| compound | symmetry | case | theory | remark | result |
|---|---|---|---|---|---|
| gaseous GaC14H33O4Si, the monomer of Ga2(C12H27O4Si)2(Me)4 (C12H27O4Si has SMILES CC(C)(C)O[Si]([O-])(OC(C)(C)C)OC(C)(C)C) | - | from the crystal with space group Pnn2, 2 formula units per primitive cell, hypothetical packing copied from the Al analogue | rev-vdW-DF2 | - | electric dipole moment 1.95 D |
| beta-gallia | C2/m | H-Fe pair (H_i–Fe_Ga), charge 0, spin 2, on the Ga site with 6 O at a mean 2.00 Å, about C1 symmetry, nucleus: O with 2 Ga at 1.80 to 1.89 Å and 1 Fe at 2.06 Å, 2.06 Å from the atom with the most spin | HSE06 | - | p contribution to the site's PAW-sphere spin magnetisation 0.032 electrons |
| monoclinic zirconium oxide | - | C interstitial defect (C_i), total magnetization (μB): 1 for q = -1, 0 for q = -2, metastable minimum for q = -1 | HSE06 | one charge is never the lowest (negative U); such values missed their lab check | PL FWHM (0 K, electron capture, initial charge -1) 0.53 eV |
| amorphous Y2O3 with one added La atom | - | in charge state +3, mean value across supercells | r2SCAN | a learned potential made the glass | Q_Bader(La) at the saddle point of the migration path 2.05 e; total magnetic moment at the transition state of migration 0.0 μB; distance between La and the closest neighboring atom in the activated state of migration 2.19 Å; elastic strain energy of the glass network at the migration transition state 6.08 eV |
| α-PdCl2(110) | - | reaction Pd* + 2 Cl* + 2 HNMe2(g) → Pd vacancy + Pd(NMe2)2(g) + 2 HCl(g) at a top Pd atom (originally bonded to 4 Cl), 1.55 nm² cell | r2SCAN+rVV10 | this method missed its lab check on which materials etch | net reaction energy per atom removed 5.96 eV |
| Cr(CO)4(PH3)⁻ + CO channel of dissociative attachment to Cr(CO)5(PH3) in the gas phase | - | - | B2GP-PLYP-D3(BJ)//ωB97X-D3(BJ) | not checked against measurements; spin-contaminated | thermochemical onset at 0 K 0.74 eV |
| bare, unpassivated (10-10) AlN | - | surface N atom (bonded to 4 Al; 0.1 Å below the adsorbate-free surface's top heavy atom) beside reacted MoF6 (split into F4Mo (on Al and N) and 2 × F (on Al)), 1.08 nm⁻² coverage | r2SCAN ΔSCF on r2SCAN+rVV10 geometries | its lab check passed, but had no case like this; other products may be lower | N 1s core ionization energy (relative to the vacuum level of the surface with no adsorbate, calibrated using one experimental peak) 400.92 eV; XPS chemical shift of N 1s from the substrate component -0.18 eV; N 1s CLS in the initial-state approximation, relative to the substrate peak -0.35 eV; N 1s core-level shift from the substrate line (final-state part only) 0.17 eV |
| InAs | F-43m | in tension along [211], other stresses relaxed | r2SCAN | - | transverse strain perpendicular to the loading direction and to [01-1] at 1% tensile strain -0.2 %; transverse strain perpendicular to the loading direction and to [01-1] at 2.5% tensile strain -0.5 %; transverse strain perpendicular to the loading direction and to [01-1] at 5% tensile strain -1.0 %; transverse strain perpendicular to the loading direction and to [01-1] at 7.5% tensile strain -1.5 %; transverse strain perpendicular to the loading direction and to [01-1] at 10% tensile strain -2.2 %; transverse strain perpendicular to the loading direction and to [01-1] at 12.5% tensile strain -2.7 % |
| diamond-cubic Ge | Fd-3m | Si on Ge's site next to a vacancy of Ge, net spin 1 μB at charge -1 and 2 μB at charge -2 | DD-r2SCAN | the spin is unsure; the pair isn't bound at some charges | (−/2−) double acceptor level above the valence band 0.35 eV; (−/2−) double acceptor level below the conduction band 0.36 eV |
| 4H-silicon carbide | P63mc | Rh incorporated on the Si sublattice (Rh_Si), 4H polytype, charge -2, spin 3/2, on the hexagonal site of Si, about C3v symmetry, nucleus: Si with 4 C at 1.82 to 1.90 Å, 3.07 Å from the atom with the most spin, mean of 6 alike | HSE06 | the isotropic part lacks core polarization | isotropic hyperfine constant a(²⁹Si) -3.04 MHz; ²⁹Si anisotropic HFCC A_aniso (A∥ = A_iso + 2A_aniso) 0.21 MHz |
| diamond (carbon) | - | Sn-Be pair (Sn_C–Be_C), charge -1, spin 1/2, about C3v symmetry, nucleus: Sn with 6 C at 1.93 to 2.46 Å and 1 Be at 1.96 Å, part of the defect, 1.96 Å from the atom with the most spin | r2SCAN on HSE06 geometries | - | spin density integrated over the atom's Voronoi cell 0.194 electrons |
| clean (0001) surface of ruthenium | - | surface Ru atom (bonded to 9 Ru, and to C and W of the adsorbate; level with the adsorbate-free surface's top heavy atom; one of 2 alike) beside the adsorbed product of the step W(CO)6 → W(CO)5* + CO*, 0.99 nm⁻² coverage | r2SCAN ΔSCF on r2SCAN+rVV10 geometries | its lab check passed, but had no case like this; the product may have lower forms | Ru 3d5/2 core-level binding energy (CLBE, Fermi-level reference, aligned to one measured peak) 279.71 eV; XPS chemical shift of Ru 3d5/2 from the substrate component -0.29 eV; Ru 3d5/2 CLS in the initial-state approximation, relative to the substrate peak -0.25 eV; Ru 3d5/2 core-level shift from the substrate line (final-state part only) -0.04 eV |